HSE06@PBE run on In₈P₇As (Cm) finished: calculated electronic band gap = 1.08 eV
PBE0 run on Bi₄SSe₃I₄ (Pm) finished: calculated electronic band gap = 2.75 eV
revPBE run on Au₄AgIn₂Sn (Pmm2) finished: calculated electronic band gap = 0.00 eV
LDA+U run on rutile TiO2 (P42/mnm), +2.4% biaxial strain in the (100) plane finished: calculated electronic band gap = 2.00 eV; vs experimental value: unstrained TiO2 (rutile, P42/mnm): band gap 3.0 eV (bulk)
DFT (PBE) run on Ni₄B₃ (C2/c), +1% biaxial strain in the (100) plane finished: calculated electronic band gap = 0.00 eV
HSEsol run on Pb₂ScTaS₆ (Pmna) finished: calculated electronic band gap = 0.49 eV
DFT-LDA run on Fe₂CoNi (P4/mmm), +1% uniaxial strain along [001] finished: calculated electronic band gap = 0.00 eV
B3PW91 run on MoSeTe (P6₃mc), -1% biaxial strain in the (0001) plane finished: calculated electronic band gap = 1.45 eV